Calculated properties

crystal & symmetry & system & theory & remark & result \\
\hline
wurtzite GaN & No. 186 & iridium interstitial defect, net magnetization 1 μB (q = +2), 0 μB (q = +1) & DD-r2SCAN & one charge is never the lowest (negative U); such values missed their lab check & reorganization energy in charge state +2, from the optimized geometry of charge state +1 0.58 eV; Huang–Rhys factor in charge state +2, starting from the geometry of charge state +1 13; energy of the effective phonon mode at charge +2, 1D configuration coordinate for the +2/+1 transition 36 meV; reorganization energy in charge state +1, from the optimized geometry of charge state +2 0.65 eV; Huang–Rhys factor in charge state +1, starting from the geometry of charge state +2 13; energy of the effective phonon mode at charge +1, 1D configuration coordinate for the +2/+1 transition 44 meV \\
amorphous multicomponent oxide with In, Ga and Zn cations in a mole ratio of 10:1:1 & - & O atom (neighbours In at 2.06 Å (which has 5 O), In at 2.10 Å (6 O), In at 2.11 Å (5 O)), defect-free quenched configuration #1, spectral broadening 1 eV, measured ZnO peak used as the energy calibration standard & LAK with a full core hole on r2SCAN geometries & not checked against measurements; a learned potential made the glass & O K-edge XAS peak cross-section (1st of 3 peaks) 0.98 Mb; cross section at the 2nd of 3 maxima in the O K-edge NEXAFS 0.70 Mb; O K-edge XANES intensity at the top of peak 3 of 3 (as a cross section) 0.77 Mb \\
Pt(111)/w-AlN(0001)/Pt(111) capacitor in short circuit & - & idealized single-domain stack with sharp interfaces, film of 12 cation planes, its in-plane lattice imposed on cubic close-packed Pt & r2SCAN+rVV10 & the same calculation in HSE06 missed its lab check; an electrode reconstructed & electron injection barrier at the electrode from which the polarization points away 3.48 eV; electron injection barrier at the electrode to which the polarization points 3.42 eV; hole barrier Φ$_h$ at the interface with negative bound polarization charge 1.44 eV; hole Schottky barrier height with polarization pointing toward the interface 1.51 eV \\
gas-phase dissociative ionization e⁻ + CuH(acac) → Cu(acac)⁺ + H + 2 e⁻ & - & acac: acetylacetonato & ωB97M-V//ωB97X-D3(BJ) & not checked against measurements & thermodynamic threshold (T = 0 K) 9.60 eV \\
the reaction CH3Cl* → CH3* + Cl* on Si-terminated HfSi(210) (axes b < c < a) & - & - & rev-vdW-DF2 & not checked against measurements & reaction energy with each species adsorbed separately -1.32 eV \\
α-MoSi$_2$ & - & silver at the molybdenum position & DFT-PBEsol & not checked against measurements & ΔE$_f$ at a hydrostatic volume change ΔV/V$_0$ = -1.5% 116 meV; ΔE$_f$ at a hydrostatic volume change ΔV/V$_0$ = +1.5% -118 meV; strain-induced change in formation energy, (001) biaxial strain of -2% 293 meV; strain-induced change in formation energy, (001) biaxial strain of +2% -356 meV; ΔE^f (σ ∥ [100], ε = -1%) 52 meV; ΔE^f (σ ∥ [100], ε = +1%) -69 meV \\
wurtzite AlN with Mg on 12.5% of the cation sites and compensating vacancies on 4.17% of the N sites & - & stress-free, one quasi-random Al42Mg6N46 cell, single domain & r2SCAN+rVV10 & this method missed its lab check & piezoelectric tensor component d$_{33}$ 7.9 pm/V; piezoelectric tensor component d$_{31}$ -3.1 pm/V; piezoelectric tensor component d$_{15}$ -3.4 pm/V; effective piezoelectric coefficient d33,f of a clamped film along c 5.78 pm/V \\
gas-phase reaction SbH2(NMe2) → SbH3 + MeN=CH2 & - & - & ωB97M-V//PBE0-D3(BJ) & not checked against measurements & reaction enthalpy change, ΔH$_{rxn}$ (298 K) 70.9 kJ/mol; reaction Gibbs energy, Δ$_r$G, at T = 298 K and p = 1 bar 27 kJ/mol; reaction Gibbs energy, Δ$_r$G, at T = 500 K and p = 1 bar -3 kJ/mol; reaction Gibbs energy, Δ$_r$G, at T = 700 K and p = 1 bar -32 kJ/mol \\
amorphous multicomponent oxide with In, Ga and Zn cations in a mole ratio of 4:2:3 & - & O atom (neighbours Ga at 1.83 Å (which has 4 O), In at 2.19 Å (6 O), In at 2.24 Å (6 O), Zn at 2.33 Å (5 O)), defect-free quenched configuration #3, spectral broadening 1 eV, measured ZnO peak used as the energy calibration standard & r2SCAN with half a core hole & not checked against measurements; a learned potential made the glass & O K-edge XAS peak cross-section (1st of 2 peaks) 1.13 Mb; cross section at the 2nd of 2 maxima in the O K-edge NEXAFS 1.04 Mb \\
glassy InGaZnO$_4$ & - & O atom (of a hydroxyl; neighbours Zn at 1.92 Å (which has 3 O), Zn at 2.15 Å (5 O), In at 2.18 Å (7 O); H at 0.989 Å; 0.99 Å from the defect) at interstitial H (charge -1; as a hydroxyl; nearest metals Zn at 2.5 Å, Zn at 2.6 Å, In at 2.6 Å, In at 2.8 Å and Ga at 2.9 Å) & DFT-r2SCAN & such values missed their lab check; a learned potential made the glass; metals trap two of the electrons, and in HSE06 such forms are almost never as stable as charge +1; includes a lasting rearrangement of the glass; the sign means little, as η is near 1 & ¹⁷O QCC (C_Q) 5.22 MHz; η$_Q$ 0.81 \\
W_4 cluster supported on a MoTe$_2$ monolayer & - & lowest-energy structure found, unreacted with the surface & r2SCAN+rVV10 & this method missed its lab check; rests on an intact structure that is metastable against reacting with the surface & E$_{form}$ per atom (vs. bulk metal) 4.01 eV; binding energy per atom relative to free atoms (positive = bound) 4.35 eV; energy to split into supported clusters of 2 and 2 atoms 5.80 eV \\
wurtzite ZnO alloyed with Mg at 25% of cation sites, with Mg filling contiguous (0001) planes in turn & - & fully relaxed Zn$_{36}$Mg$_{12}$O$_{48}$ supercell & DFT-HSE06 & not checked against measurements & square of the thickness-mode electromechanical coupling factor k$_t$ 10.3 % \\